{"compound": "ZrGeC2", "space_group": "P3m1", "system": "on the lattice of ZrSiC2", "method": "GLLB-SC", "theoretical VBM–CBM gap [eV]": 2.20}
{"compound": "GaZn2CuBa", "space_group": "Imm2", "method": "vdW-DF3-opt1", "theoretical VBM–CBM gap [eV]": 0.00}